compound	symmetry	theory	result
Cl6Cu2Re	R-3, No. 148	r2SCAN+rVV10	calculated minimum direct band gap 1.08 eV; calculated SOC-corrected band gap 0.88 eV
LiO5SiTa	P2_1/c, No. 14	r2SCAN shifted to the HSE06 gap	refractive index at 589 nm normal to the bc plane 1.81; refractive index for 589 nm light polarised parallel to the b-axis 1.83; n (E ∥ c, λ = 589 nm) 1.90
AcFe2O8Pa	I-4m2, No. 119	r2SCAN+U shifted to the HSE06 gap	n_∞ 2.27; high-frequency dielectric constant 5.17; refractive index at 589 nm 2.55; double refraction at long wavelengths 0.184; birefringence at a wavelength of 589 nm 0.302; direct-transition absorption onset at α = 1 × 10⁴ cm⁻¹ 2.27 eV
CsAmTe2	R-3m	r2SCAN+rVV10	Bader volume averaged over Cs sites 40.9 Å^3; Bader volume averaged over Am sites 23.6 Å^3; Bader volume averaged over Te sites 49.5 Å^3
AgAu2RhSc4	R-3m, No. 166	DFT (r2SCAN)	Sc 3d projected DOS at the Fermi level (states/eV per Sc atom) 0.82; Rh 4d projected DOS at the Fermi level (states/eV per Rh atom) 0.41; Ag 4d projected DOS at the Fermi level (states/eV per Ag atom) 0.066; Au 5d projected DOS at the Fermi level (states/eV per Au atom) 0.12
Ba2HgLi3Sb4	P-4m2, No. 115	r2SCAN+rVV10	C_abs/V of a small sphere in water (400–700 nm) 12 μm²/μm³; C_abs/V of a small sphere in water (700–1350 nm) 11 μm²/μm³
Al2PdSc	Cmcm, No. 63	DFT (r2SCAN)	imaginary dielectric function ε_2 (interband only) at 0.5 eV 39; imaginary dielectric function ε_2 (interband only) at 0.75 eV 28; imaginary dielectric function ε_2 (interband only) at 1 eV 30; imaginary dielectric function ε_2 (interband only) at 1.25 eV 34; imaginary dielectric function ε_2 (interband only) at 1.5 eV 26; imaginary dielectric function ε_2 (interband only) at 2 eV 18
ZrCoPtIn	F-43m	DFT (r2SCAN)	Zr 4d projected DOS at the Fermi level (states/eV per Zr atom) 0.41; Co 3d projected DOS at the Fermi level (states/eV per Co atom) 0.18; Pt 5d projected DOS at the Fermi level (states/eV per Pt atom) 0.18; In 5s projected DOS at the Fermi level (states/eV per In atom) 0.011; In 5p projected DOS at the Fermi level (states/eV per In atom) 0.18